La$_{2}$MgPt$_{3}$Si$_{4}$ [P$\bar{4}$m2] by r2SCAN meta-GGA → interband ε2 (3 eV) 11, interband ε2 (5 eV) 8.2
Ag7Au5 [C2/m] by r2SCAN meta-GGA → interband ε2 (0.5 eV) 98, interband ε2 (0.75 eV) 35, interband ε2 (1 eV) 13, interband ε2 (1.25 eV) 6.3, interband ε2 (1.5 eV) 3.6, interband ε2 (2 eV) 1.7
La$_{3}$Pt$_{2}$Sn$_{4}$ [C2/m] by r2SCAN meta-GGA → interband ε2 (3 eV) 13, interband ε2 (5 eV) 9.0
Ti$_{7}$Co$_{3}$ [P6$_{3}$mc] by r2SCAN meta-GGA → interband ε2 (0.5 eV) 101, interband ε2 (0.75 eV) 74, interband ε2 (1 eV) 43, interband ε2 (1.25 eV) 40, interband ε2 (1.5 eV) 36, interband ε2 (2 eV) 28